compound, space group, method, remark, Pugh ratio (K/G), longitudinal acoustic velocity [km s⁻¹], shear wave velocity [km s⁻¹], vm [km s⁻¹], Debye temperature θD [K], minimum lattice thermal conductivity κ_min [W/m·K]
BaIn2Al2, I4/mmm, r²SCAN, "metallic, and in good metals electrons carry most of the heat", 1.49, 4.16, 2.48, 2.74, 273, 0.57
PtSnSb, P2/m, r²SCAN, "metallic, and in good metals electrons carry most of the heat", 2.85, 3.83, 1.88, 2.11, 218, 0.51
K3Pb2Cl8, P-1, r²SCAN+rVV10, -, 1.60, 2.35, 1.37, 1.52, 136, 0.26
SrIn(BF4)F2, P1, r²SCAN+rVV10, -, 2.66, 2.67, 1.34, 1.50, 174, 0.45
In3O3(PO4), R3m, r²SCAN, -, 4.56, 5.42, 2.23, 2.53, 313, 0.95
ScNbAs, P4/nmm, r²SCAN, "metallic, and in good metals electrons carry most of the heat", 2.56, 5.60, 2.84, 3.18, 359, 0.90
Sc5ZrIn6, Immm, r²SCAN, "metallic, and in good metals electrons carry most of the heat", 1.66, 4.68, 2.71, 3.01, 318, 0.71
CH3LaO7S, P43, r²SCAN+rVV10, -, 2.35, 4.59, 2.39, 2.68, 360, 1.1
Pb2Al2Si2O9, Pbcn, r²SCAN, -, 1.53, 5.64, 3.33, 3.69, 480, 1.3
KSmP4O12, C2/c, r²SCAN, -, 1.16, 4.60, 2.92, 3.21, 402, 1.0
HgAs2, C2/m, r²SCAN+rVV10, "metallic, and in good metals electrons carry most of the heat", 2.35, 2.74, 1.43, 1.60, 165, 0.37
CuZn3, Pmm2, r²SCAN, "metallic, and in good metals electrons carry most of the heat", 2.02, 4.82, 2.63, 2.94, 370, 1.0
Sc2ZrRh3Ge3, Amm2, r²SCAN, "metallic, and in good metals electrons carry most of the heat", 2.12, 5.80, 3.12, 3.49, 408, 1.0
YAu4Si2, Cmmm, r²SCAN, "metallic, and in good metals electrons carry most of the heat", 3.91, 3.71, 1.62, 1.83, 207, 0.56
ThGeS, I4/mmm, r²SCAN, "metallic, and in good metals electrons carry most of the heat", 1.69, 4.77, 2.74, 3.04, 321, 0.72
Y2Mo2O7, I41/a, r²SCAN+U, -, 2.11, 7.37, 3.97, 4.43, 570, 1.6
C7H7MnN7O, Cc, r²SCAN+rVV10, -, 2.38, 3.89, 2.02, 2.26, 307, 0.92
TiFe4Si3, P4/mmm, r²SCAN, -, 1.54, 8.45, 4.99, 5.53, 747, 2.1
ZnScInO4, Imma, r²SCAN, -, 2.32, 6.72, 3.52, 3.94, 508, 1.4
NbP2Se6, P1, r²SCAN+rVV10, -, 1.40, 2.96, 1.79, 1.98, 199, 0.42
Tm2NiAs2, P63/mmc, r²SCAN, "metallic, and in good metals electrons carry most of the heat", 1.93, 4.43, 2.45, 2.73, 301, 0.71
La2MoMnSi2C, Cm, r²SCAN, "metallic, and in good metals electrons carry most of the heat", 1.61, 4.68, 2.73, 3.03, 333, 0.77
CoFe5(PO4)6, R3, r²SCAN+U, -, 2.85, 8.01, 3.92, 4.40, 575, 1.7
MgMnB2O5, P-1, r²SCAN+U, -, 2.37, 7.60, 3.95, 4.42, 612, 1.9
PdPtAgZn, P4mm, r²SCAN, "metallic, and in good metals electrons carry most of the heat", 3.26, 4.17, 1.95, 2.19, 264, 0.74
Pt2InGe2, C2/m, r²SCAN, "metallic, and in good metals electrons carry most of the heat", 2.85, 3.92, 1.91, 2.15, 242, 0.62
Ag(NO3)2, P21/c, r²SCAN+rVV10, -, 2.70, 3.53, 1.76, 1.97, 256, 0.74
AgMg2GaTe4, I-42m, r²SCAN+rVV10, -, 2.96, 3.60, 1.74, 1.95, 183, 0.39
MgNi6Sn, P-6m2, r²SCAN, "metallic, and in good metals electrons carry most of the heat", 2.51, 5.43, 2.77, 3.10, 401, 1.1
LuScO3, Pnma, r²SCAN, -, 2.05, 6.33, 3.44, 3.84, 501, 1.4
Y3Au2Al7, Cmmm, r²SCAN, "metallic, and in good metals electrons carry most of the heat", 1.54, 5.39, 3.18, 3.52, 385, 0.88
Sc3Mn2Ga6, Pnma, r²SCAN, "metallic, and in good metals electrons carry most of the heat", 1.57, 5.18, 3.04, 3.37, 392, 0.96